{"formula": "VTiO4", "sg": "Cmmm, no. 65", "xc": "PET-OMat-S (machine-learned potential)", "lowest optical-branch frequency at the BZ center (negative for an imaginary mode) [cm⁻¹]": -89.52}
{"formula": "Ni3Cu3Sn2", "sg": "Pmm2", "xc": "MACE-MPA-0 (machine-learned potential)", "K0 [GPa]": 132}
{"formula": "Pb2GeSi", "sg": "R3m", "xc": "DFT-LDA", "D_calc [g/cm3]": 8.013, "average nearest-neighbor distance [Å]": 2.544, "lattice constant a [Å]": 3.646, "c [Å]": 27.82, "mean bond length between the Pb site and its 4 nearest neighbours [Å]": 3.301}
{"formula": "Ta2Nb2Mo2C3", "sg": "C2/m, no. 12", "case": "(001) in-plane biaxial strain of -3%", "xc": "DFT (PBEsol)", "electronic density of states near the Fermi level (within about 0.2 eV) [states/eV per atom]": 0.377, "elastic strain energy [meV atom⁻¹]": 46.59, "mean in-plane normal stress in the tension-positive convention [GPa]": -19.25}
{"formula": "fcc rhodium", "xc": "GFN1-xTB (tight binding)", "K0 [GPa]": 194, "measured": "bulk modulus 280.1 GPa (fcc)"}
{"formula": "GeSn2", "sg": "P-3m1, no. 164", "case": "pressure: 3 GPa", "xc": "DFT (PBE)", "dilatation ΔV/V [%]": -5.975}
{"formula": "Ba3SrTa2O9", "sg": "P-3m1, no. 164", "case": "(11-20) in-plane biaxial strain of +2%", "xc": "AM05", "remark": "doubtful", "direction-averaged hole mass mh (harmonic mean) [mₑ]": 1.808}
{"formula": "Hf2Nb", "sg": "P-3m1, no. 164", "case": "pressure: 2 GPa", "xc": "DFT (PBE)", "V/N [Å³/atom]": 20.9}
{"formula": "AlB5As6", "sg": "Amm2, no. 38", "case": "pressure: 2 GPa", "xc": "PBE+D3(BJ)", "lattice constant a [Å]": 6.621, "b [Å]": 3.442, "c [Å]": 18.30, "D_calc [g/cm3]": 4.226, "average nearest-neighbor distance [Å]": 1.975, "shortest As–neighbor distance in the first coordination shell [Å]": 1.880}
{"formula": "Sr2TiNbO6", "sg": "P4/mmm", "case": "+1.5% biaxial strain in the (001) plane", "xc": "PET-MAD-S 1.6 (machine-learned potential)", "V/N [Å³/atom]": 12.9}
{"formula": "tetragonal yttrium oxychloride", "sg": "P4/nmm, no. 129", "case": "(001) in-plane biaxial strain of +3%", "xc": "DFT (PBE)", "direction-averaged hole mass mh (harmonic mean) [mₑ]": 1.053}
{"formula": "perovskite lanthanum titanium trioxide", "sg": "Pnma, no. 62", "xc": "LAK", "remark": "doubtful: the average over energy may be far from the value at the Fermi level itself, and can even change the other way", "electronic density of states near the Fermi level (within about 0.4 eV) [states/eV per atom]": 0.438}
{"formula": "KLiBi2O6", "sg": "R32", "xc": "DFT (PBEsol)", "calculated bandgap [eV]": 0.25}
{"formula": "Al3AsSb2", "sg": "P3m1, no. 156", "case": "+4.5% shear deformation between [0001] and [1-100]", "xc": "DFT (PBE)", "elastic strain energy [meV atom⁻¹]": 5.218, "shear stress component [GPa]": 1.327}
{"formula": "Zr3Bi", "sg": "P63/mmc, no. 194", "xc": "DFT (PBEsol)", "V/N [Å³/atom]": 22.2}
{"formula": "LiNbO3 (lithium niobate)", "sg": "C2/m, no. 12", "xc": "r2SCAN meta-GGA", "remark": "doubtful: it includes the strain energy of another functional's geometry", "E_f [eV per atom]": -2.65, "measured": "LiNbO3 (R3c): formation enthalpy -1338 kJ/mol, or -2.774 eV/atom"}